Compound & System & Functional & Remark & Result \\
\hline
gaseous Si(NHtBu) & name: (tert-butylamido)silicon & CCSD(T)//ωB97X-D3(BJ) & not checked against measurements; a ground state's spin is unsure; the ion is at best metastable & adiabatic electron affinity (EA_a) 0.08 eV; anion VDE 0.31 eV \\
gaseous CuCp(C2Me2) & name: (2-butyne)(cyclopentadienyl)copper & ωB97M-V//ωB97X-D3(BJ) & not checked against measurements; the ion is at best metastable; a dipole-bound anion wouldn't show in this basis & adiabatic electron affinity (EA_a) -0.06 eV \\